Computed values

hexagonal Os (#194), N_i diffusion | r²SCAN (remark: this method missed its lab check on diffusivities; reaching this path from the most stable site may cost more) | migration barrier for diffusion in three dimensions (without zero-point energy): 1.71 eV | migration barrier for diffusion in three dimensions (with zero-point energy): 1.66 eV
cubic W (#229), Ar_i diffusion | r2SCAN+rVV10 on rescaled r2SCAN geometries (remark: not checked against measurements; the small cell strains the interstitial, raising its energy; the small cell strains the saddle, raising its energy) | migration barrier for diffusion in three dimensions (without zero-point energy): 0.30 eV | migration barrier for diffusion in three dimensions (with zero-point energy from r2SCAN): 0.29 eV
hexagonal CW (#187), Cl_i diffusion, resting state: Cl_C + kicked-out C | r²SCAN (remark: not checked against measurements; the small cell strains the interstitial, raising its energy; the small cell strains the saddle, raising its energy; a lower path may have been missed) | migration barrier for diffusion in three dimensions (without zero-point energy): 4.91 eV | migration barrier for diffusion in three dimensions (with zero-point energy): 4.90 eV
hexagonal B2Zr (#191), C_i diffusion, the diffusing carbon pushes a host boron atom off its site and takes its place along the way | r2SCAN+rVV10 on rescaled r2SCAN geometries (remark: not checked against measurements) | migration barrier for diffusion in three dimensions (without zero-point energy): 2.50 eV | migration barrier for diffusion in three dimensions (with zero-point energy from r2SCAN): 2.44 eV
Pd (Fm-3m), P migration by the interstitial mechanism | PBEsol on rescaled r2SCAN geometries (remark: not checked against measurements; run without spin, though r2SCAN would give the crystal moments) | migration barrier for diffusion in three dimensions (without zero-point energy): 1.51 eV | migration barrier for diffusion in three dimensions (with zero-point energy from r2SCAN): 1.48 eV
cubic CTi (#225), P_i diffusion, resting state: P_C + kicked-out C | RPBE on rescaled r2SCAN geometries (remark: not checked against measurements; the lowest interstitial has a host atom off its site, which may take a high barrier to reach; in the undisturbed crystal it would dissolve less, bind to vacancies more strongly and perhaps move faster; a lower path may have been missed; reaching this path from the most stable site may cost more) | migration barrier for diffusion in three dimensions (without zero-point energy): 3.40 eV | migration barrier for diffusion in three dimensions (with zero-point energy from r2SCAN): 3.40 eV
Nb (Im-3m), B migration by the interstitial mechanism | r²SCAN (remark: this method missed its lab check on diffusivities) | migration barrier for diffusion in three dimensions (without zero-point energy): 0.86 eV | migration barrier for diffusion in three dimensions (with zero-point energy): 0.83 eV
cubic NiSi2 (#225), F_i diffusion | PBEsol on rescaled r2SCAN geometries (remark: not checked against measurements) | migration barrier for diffusion in three dimensions (without zero-point energy): 1.12 eV | migration barrier for diffusion in three dimensions (with zero-point energy from r2SCAN): 1.12 eV